First-principles data

orthorhombic PdRh₃Ba₂Sb₄ in C222, no. 21, Ge-on-Sb substitution (Ge_Sb) (site 2 of 3), 1 of 12 replaced by HSE12s → D(E) averaged from about 0.4 eV below to about 0.4 eV above E_F 0.458 states/eV per atom
Sb₂S₃, neutral Sb vacancy defect (Vac_Sb) (3-fold site) in a sheet, 30 atoms per supercell by r2SCAN+rVV10 → total spin magnetic moment of the cell 1 μB, largest local magnetic moment (spin contribution) 0.188 μB
Ti3Mo2Al in P4/mmm, neutral Ti-on-Mo antisite, 24-atom cell by r2SCAN → average nearest-neighbor outward relaxation at the defect site 0.023 Å, largest displacement of a host atom 0.164 Å
tetragonal BaSe₂S in P4̄2₁m, no. 113, Ca-on-Ba substitution (Ca_Ba), 1 of 8 replaced by evGW0@r2SCAN → calculated largest gap near E_F 2.559 eV, calculated energy of the lowest unoccupied state relative to the highest occupied state 2.559 eV